Calculated properties

Formula  Symmetry  System  Method  Remark  Result  measured
Al2 Mo1  P4/mmm, tetragonal  under biaxial strain of +0.75% in the (001) plane  PET-OMat-S (machine-learned potential)  -  minimum optical phonon frequency ω$_{min}$ at the Γ point (imaginary modes negative) 161.3 cm⁻¹  -
Cs2AgScF6  Fm-3m  -  MACE-MPA-0 (machine-learned potential)  -  cell volume per atom 19.1 Å^3/atom  -
Li6NbAsO8  P2  +1% uniaxial strain along [010]  vdW-DF-C09  -  cell volume per atom 9.1 Å^3/atom  -
Br1 Pb1 S2 Sb1  C2/m, monoclinic  uniaxial [100] strain of +2%, laterally clamped  DFT-PBEsol  -  m$_{h}$* (harmonic average over directions) 0.929 m_0; elastic strain energy 1.759 meV per atom; axial stress under uniaxial loading (tensile positive) 1.001 GPa  -
Ag2 Mn3 O8 V1  P31c, trigonal  -  DFT-r2SCAN  -  largest local spin magnetic moment μ$_{spin}$ 3.750 μB  -
Al6 N5 P1  P31m, trigonal  -  DFT-PBEsol  -  calculated density 3.103 g/cc; mean distance to the closest neighbouring atom 1.931 Å; unit-cell parameter a 5.605 Å; c-axis length 5.170 Å; avg. 1NN shell distance (Al site) 1.939 Å  -
Mo1 S3 Te1 Zr1  P3m1, trigonal  -  DFT (LDA)  -  DOS near E$_{F}$ (about ±0.2 eV) 0.624 states/eV per atom  -
Ge1 O4 Si1  Cmmm, orthorhombic  -  RPBE  -  formation enthalpy -1.84 eV/atom  -
Pb3S2Se  I4/mmm  -0.5% biaxial strain in the (001) plane  DFT-PBEsol  -  minimum optical phonon frequency ω$_{min}$ at the Γ point (imaginary modes negative) 30.47 cm⁻¹  -
Au1 Ge2 In2 Pt1  R$\bar{3}$m, rhombohedral  ε_[11$\bar{2}$0] = -1.6%, uniaxial  DFT-PBE  -  c-axis length 24.12 Å; calculated density 9.646 g/cc; mean distance to the closest neighbouring atom 2.719 Å; shortest In–X distance (X in the first shell) 2.769 Å; maximum first-shell bond length around indium 3.602 Å; average Poisson strain 0.761 %  -
MnFeAl2  P4/mmm  -1% uniaxial strain along [100]  DFT-PBEsol  -  DOS near E$_{F}$ (about ±0.2 eV) 0.802 states/eV per atom; mean Fermi velocity ⟨v$_{F}$⟩ 2.645 10⁵ m/s; spin polarisation near the Fermi level -60.16 %; largest local spin magnetic moment μ$_{spin}$ 2.093 μB; elastic strain energy 0.785 meV per atom; axial stress under uniaxial loading (tensile positive) -1.788 GPa  -
Nb1 O10 Ta3  Pmm2, orthorhombic  ε_[001] = +3%, uniaxial  DFT-r2SCAN  -  theoretical minimum direct band gap 3.019 eV  -
Mn$_{3}$NiN (manganese nickel nitride)  P$\bar{4}$m2, tetragonal  under biaxial strain of +2.4% in the (001) plane, other dimensions fixed  DFT-PBEsol  -  mean distance to the closest neighbouring atom 2.033 Å; shortest Mn–X distance (X in the first shell) 1.860 Å; maximum first-shell bond length around manganese 1.923 Å  -
1T-titanium diselenide  P$\bar{3}$m1, trigonal  under biaxial strain of -1.6% in the (0001) plane  LDA+SOC  -  DOS near E$_{F}$ (about ±0.2 eV) 0.338 states/eV per atom; mean Fermi velocity ⟨v$_{F}$⟩ 4.466 10⁵ m/s  -
BaTiO$_{3}$ (barium titanate)  C222$_{1}$, orthorhombic  under biaxial strain of +0.8% in the (001) plane  DFT-PBEsol  -  maximum first-shell bond length around barium 3.027 Å; relative change in the (001) interplanar spacing -0.362 %  -
Bi1 Ge1 S4 Sb1  -  two-dimensional crystal, uniaxial ΔL/L$_{0}$ = +2% along the in-plane direction orthogonal to a shortest lattice vector  vdW-DF  -  elastic strain energy 1.773 meV per atom; uniaxial stress (tension positive) 1.419 N/m  -
Hf1 O8 Ti3  Pm, monoclinic  -  DFT-PBE  -  theoretical VBM–CBM gap 2.96 eV  -
Cu1 Li1 Sb6 Zr4  I$\bar{4}$2m, tetragonal  -  DFT-PBE  -  DOS near E$_{F}$ (about ±0.4 eV) 0.555 states/eV per atom  -
Sn5MgS6  P4mm  -  r2SCAN+rVV10  -  cell volume per atom 25.0 Å^3/atom  -
Bi1 La2 O6 Ti1  P4/mmm, tetragonal  P = 8 GPa  DFT-PBE  -  cell volume per atom 14.3 Å^3/atom  -
Ge$_{2}$Sb$_{2}$Te$_{5}$ (GST)  P$\bar{1}$, triclinic  -  HSE03  -  theoretical VBM–CBM gap 0.00 eV  Ge2Sb2Te5 (amorphous): optical gap = 0.7 eV (Tauc gap, r = 2, approximate, Tauc plot)
Ga1 In1 N2  P3m1, trigonal  under biaxial strain of +1.5% in the (11$\bar{2}$0) plane  PET-OMAD-S (machine-learned potential)  -  elastic strain energy 5.191 meV per atom; avg. in-plane stress (+ = tension) 4.122 GPa  -
Fe2 Pd1 Ru1  P4/mmm, tetragonal  -  r2SCAN+rVV10  doubtful  net magnetic moment μ 0.00 μ_B/atom  -
SrYCoO4  Cmmm  Amm2 order with 67% unlike pairs  AM05  -  largest local spin magnetic moment μ$_{spin}$ 0.332 μB  -
Fe2 Mn1 Ni9  P$\bar{3}$m1, trigonal  under biaxial strain of +3% in the (0001) plane  DFT-PBE  -  unit-cell parameter a 5.173 Å; c-axis length 6.052 Å; calculated density 8.227 g/cc; mean distance to the closest neighbouring atom 2.498 Å; shortest Fe–X distance (X in the first shell) 2.499 Å; maximum first-shell bond length around iron 2.587 Å  -
Hf1 Se4 Zr1  Pc, monoclinic  under biaxial strain of +2% in the (010) plane, other dimensions fixed  PET-OMat-S (machine-learned potential)  -  elastic strain energy 9.577 meV per atom; avg. in-plane stress (+ = tension) 3.134 GPa  -
S3 Se1 Sn2  P3m1, trigonal  under biaxial strain of -0.5% in the (0001) plane  PBE0@PBE  -  theoretical VBM–CBM gap 1.95 eV  -
C2 Li1 Na1  Imm2, orthorhombic  under biaxial strain of +3% in the (010) plane, other dimensions fixed  DFT-PBE  doubtful  shortest Li–X distance (X in the first shell) 2.287 Å; maximum first-shell bond length around lithium 2.287 Å  -
Al2 Bi1 Ga3 N6  P3m1, trigonal  -  DFT-PBE  -  calculated density 6.089 g/cc; mean distance to the closest neighbouring atom 1.973 Å; unit-cell parameter a 3.248 Å; c-axis length 16.60 Å; mean bond length between the Bi site and its 4 nearest neighbours 2.368 Å  -
Cr1 Nb1 O6 Pr1  C2, monoclinic  -  PBE+U  -  cell volume per atom 13.1 Å^3/atom  -
Ge15 Si1  P3m1, trigonal  -  DFT-HSE06  -  theoretical minimum direct band gap 0.654 eV  -
Mo2Se3Te  Imm2  +3% biaxial strain in the (010) plane  r2SCAN+rVV10  -  m$_{e}$* 0.62 m_0  -